Computed values

When a surface O atom (bonded to 5 Al; 2.2 Å below the adsorbate-free surface's top heavy atom; one of 2 alike) beside reacted AlMe3 (split into CH3Al (on O) and 2 × CH3 (on Al)) on clean α-Al2O3(0001) (surface coverage 0.73 nm⁻²) is calculated with r2SCAN+rVV10 (remark: other products may be lower), the length of the shortest oxygen–aluminum bond is 1.86 Å and the longest O–Al bond length is 2.11 Å.